First-principles data

| compound | symmetry | theory | remark | mixing enthalpy with respect to P4/mmm CuGaSe2 and P4/mmm CuGaS2 [meV/atom] |
|---|---|---|---|---|
| Cu2Ga2Se3S | I4/mmm | SevenNet-0 (machine-learned potential) | doubtful: the cell and its end members may not have kept one structure | -0.829 |